Simulation summary

HSE06 hybrid DFT predicts that interstitial H near the interface of nitrided SiO2 on 4H-SiC(11-20) (within amorphous SiO2, 3.8 Å off interface 2, attached to 1 N in charge state q = +1, to 1 Si in charge state q = -1) (remark: one site in one model) has a net spin magnetic moment in charge state 0 of 1 μ_B, a q_IAO(H), charge state 0 of 0.02 e and a highest Hirshfeld atomic spin density, on H, q = 0 of 0.77 μ_B.
HSE06 hybrid DFT predicts that a vacant Ga site holding 2 added H near the interface between amorphous SiO2 and the amorphous InGaZnO4 beneath it (2.6 Å deep in a-InGaZnO4, measured from interface 1) (remark: one site in one model) has a net spin magnetic moment in charge state +2 of 3 μ_B and a highest Hirshfeld atomic spin density, on O, q = +2 of 0.87 μ_B.